Calculated properties

According to r2SCAN+rVV10, GaMo4S8 (space group F-43m, #216) has a cohesive energy of 4.92 eV atom⁻¹. As measured, MgF2 (P42/mnm) has a cohesive energy of 363.7 kcal/mol (298 K). At the RPA level, rutile magnesium fluoride (space group P42/mnm, #136) (geometry optimized with r2SCAN) shows a cohesive energy of 4.76 eV atom⁻¹. Measurements on MoO3 (Pnma) find a cohesive energy of 5.5367 eV per atom (rhombic, 0 K). At the r²SCAN level, orthorhombic molybdic oxide shows a cohesive energy of 5.56 eV atom⁻¹. According to r2SCAN+rVV10, C15 HfZn2 (space group Fd-3m, #227) has a cohesive energy of 3.65 eV atom⁻¹. At the r2SCAN+rVV10 level, tetragonal strontium molybdate shows a cohesive energy of 6.03 eV atom⁻¹. According to r²SCAN, AgPd(IO3)3 (space group P-1, #2) has a cohesive energy of 2.91 eV atom⁻¹. According to r2SCAN+rVV10, Cr2SiO4 (chromium(II) orthosilicate) (space group Fddd, #70) has a cohesive energy of 5.77 eV atom⁻¹. At the r2SCAN+rVV10 level, KAg11V4O16 (space group Pbca, #61) shows a cohesive energy of 4.54 eV atom⁻¹. According to r2SCAN+rVV10, C14 Laves phase NbFe2 has a cohesive energy of 5.57 eV atom⁻¹. According to r²SCAN, manganese(II) orthosilicate olivine has a cohesive energy of 5.63 eV atom⁻¹. According to r2SCAN+rVV10, MnB4 (manganese tetraboride) (space group P21/c, #14) has a cohesive energy of 5.98 eV atom⁻¹. At the r2SCAN+rVV10 level, α-ThSi2-type lanthanum disilicide (space group I41/amd, #141) shows a cohesive energy of 5.35 eV atom⁻¹.